6R-TaSe2 (R3m): calculated and measured properties

### Lattice constant c
| source | value | notes |
|---|---|---|
| lab | 37.9 Å | 6R, phase reported at Ta excess x 0.03-0.25 |
| rev-vdW-DF2 | 37.72 Å | calculated |
| rVV10 | 38.17 Å | calculated |
| PBE+D3(BJ) | 36.92 Å | calculated |
| r²SCAN+rVV10 | 38.01 Å | calculated |
| r²SCAN+D3(BJ) | 37.86 Å | calculated |

### Lattice constant a
| source | value | notes |
|---|---|---|
| lab | 3.456 Å | 6R |
| r²SCAN+D3(BJ) | 3.466 Å | calculated |
| r²SCAN+rVV10 | 3.469 Å | calculated |
| rVV10 | 3.514 Å | calculated |
| PBE+D3(BJ) | 3.433 Å | calculated |
| rev-vdW-DF2 | 3.46 Å | calculated |